Simulation summary

At the G0W0 with spin-orbit coupling level, SnPtS [P2<sub>1</sub>3, cubic] shows a computed bandgap energy of 1.13 eV. According to G0W0 with spin-orbit coupling, PbSn3O8 [Immm] has a computed bandgap energy of 2.24 eV. At the DD-RSH-CAM with spin-orbit coupling level, Sr2ZrTi(BO3)4 [R-3] shows a computed bandgap energy of 6.82 eV. According to r2SCAN+rVV10, YAl3(BO3)3(OH)3 [Cc] has a computed bandgap energy of 6.14 eV.